Simulation summary

Formula	Case	Method	Remark	Gallium-71 quadrupolar coupling C_Q [MHz]
amorphous InGaZnO4 of low density (5.24 g/cm³)	Ga atom (bonded to 4 O at 1.82 to 1.86 Å), defect-free, quenched sample 7	r²SCAN with semicore states	such values missed their lab check; a learned potential made the glass	-15.2
Ga₂O₃ in the amorphous phase	Ga atom (bonded to 4 O at 1.80 to 1.93 Å), defect-free quenched configuration #1	HSE06 on r²SCAN geometries	such values missed their lab check; a learned potential made the glass	-18.1